| Crystal | Case | Method | Remark | Result |
|---|---|---|---|---|
| (001)-oriented monoclinic ZrO$_2$ after surface hydroxylation (7.5 × 10¹⁴ OH/cm² in bridging sites) | surface O atom (bonded to 2 Zr, and to Hf of the adsorbate; 0.3 Å below the adsorbate-free surface's top heavy atom) beside the adsorbed product of the step O-H* + HfCl4 → O-HfCl3* + HCl, adsorbate coverage of 0.93 per nm² | r²SCAN+rVV10 | the product may have lower forms | length of the shortest oxygen–zirconium bond 2.04 Å; maximum bond distance r$_{max}$(O–Zr) 2.15 Å; oxygen–hafnium bond distance to the adsorbate 2.11 Å |
| short-circuited NiSi$_2$(001)/HfO$_2$(001)/NiSi$_2$(001) capacitor with a ferroelectric Pca2_1 film and Si-terminated electrodes | 8 cation planes in the film, lattice mismatch taken up by straining the CaF2-type NiSi$_2$, sharp-interface monodomain model, polarization relative to the cubic fluorite parent | LDA on r²SCAN+rVV10 geometries | the same calculation in HSE06 missed its lab check; the electrode is strained by up to 6.7%; an electrode reconstructed | Schottky barrier for electrons Φ$_{Bn}$ (P away from the contact) 1.44 eV; Schottky barrier for electrons Φ$_{Bn}$ (P toward the contact) 1.29 eV; E$_F$ − E$_V$ at the interface that the polarisation points away from 2.83 eV; Φ$_p$ (P pointing toward the interface) 2.98 eV |